Hf2V3Rh in R-3m by r2SCAN meta-GGA => formation energy -0.38 eV/atom
Ta6Mo5Fe in Immm by r2SCAN meta-GGA => formation energy -0.16 eV/atom
Ba3Ga2 in P6_3/m by r2SCAN meta-GGA => formation energy -0.34 eV/atom
DyCo(CN)6·4H2O in Cmcm by r²SCAN+rVV10 => formation energy -0.59 eV/atom
TlCuPuSe3 in Cmcm by r²SCAN+rVV10 => formation energy -1.04 eV/atom
Ni2Rh4Sn2B in I4/mmm by r2SCAN meta-GGA => formation energy -0.38 eV/atom
Rb2RuCl4F2 in C2/m by r²SCAN+rVV10 => formation energy -1.92 eV/atom
C10H12BN3O2 in Pc by r²SCAN+rVV10 => formation energy -0.28 eV/atom
Cs2Cd2SnTe4 in C2/m by r²SCAN+rVV10 => formation energy -0.79 eV/atom
CsRbKH3 in P2_1/m by r²SCAN+rVV10 => formation energy -0.28 eV/atom
ZrTi3Zn8 in P3m1 by r2SCAN meta-GGA => formation energy -0.31 eV/atom
BaW(PO4)2 in C2/m by r²SCAN+U => formation energy -2.69 eV/atom